When the reaction O-H* + Co(iPr-amd)2 → O-Co(iPr-amd)* + HiPr-amd (Co(iPr-amd)2 = bis(N,N'-diisopropylacetamidinato)cobalt) on methylated a-SiO₂ (SiOCH model) with 2.8 Si-CH₃ and 1.4 OH per nm² (1.45 nm² surface unit cell) is calculated with optB88-vdW//r2SCAN+rVV10 (remark: not checked against measurements; one patch of a glass that a learned potential made; the slab may have a lower form), the reaction energy (from the separated reactants to the adsorbed products) is -1.99 eV, the reaction energy (from the separated reactants to the separated products) is -0.70 eV and the desorption energy of the gaseous product is 1.30 eV.

We ran optB88-vdW//r2SCAN+rVV10 on the reaction Si(NCO)4 → Si(NCO)3* + NCO* at a full inhibitor layer of butanethiol (bound by BuSH → C4H9S* + ½ H2; 5.9 per nm²) on clean Mo(110) surface (1.54 nm² surface unit cell) (remark: not checked against measurements; the inhibitors move aside, over an unknown barrier) and found that its reaction energy (from the separated reactants to the adsorbed products) is 0.17 eV.